{"formula": "amorphous InGaZnO4", "case": "O atom (neighbours In at 2.04 Å (which has 4 O), Zn at 2.08 Å (5 O), In at 2.10 Å (6 O)), defect-free, quenched sample 5, 1 eV broadening, energy scale calibrated to ZnO's measured peak", "xc": "r2SCAN with half a core hole", "remark": "not checked against measurements; a learned potential made the glass", "peak cross-section of the O K-edge absorption (1st of 4 peaks) [Mb]": 0.99, "peak cross-section of the O K-edge absorption (2nd of 4 peaks) [Mb]": 0.91, "peak cross-section of the O K-edge absorption (3rd of 4 peaks) [Mb]": 0.75, "peak cross-section of the O K-edge absorption (4th of 4 peaks) [Mb]": 0.44}
{"formula": "amorphous oxide of In and Ga in the atomic ratio 1:1", "case": "O atom (neighbours Ga at 1.87 Å (which has 4 O), Ga at 1.88 Å (4 O), Ga at 1.91 Å (3 O); 3.16 Å from the defect) at an O vacancy (charge 0; the missing O was bonded to 2 In and 1 Ga; nearest metals Ga at 1.5 Å, In at 1.7 Å, In at 2.7 Å, Ga at 3.1 Å and Ga at 3.2 Å), broadening width 1 eV, energies corrected to reproduce the experimental peak in ZnO", "xc": "LAK with a full core hole on r2SCAN geometries", "remark": "not checked against measurements; a learned potential made the glass", "peak cross-section of the O K-edge absorption (1st of 3 peaks) [Mb]": 1.15, "peak cross-section of the O K-edge absorption (2nd of 3 peaks) [Mb]": 0.70, "peak cross-section of the O K-edge absorption (3rd of 3 peaks) [Mb]": 0.38}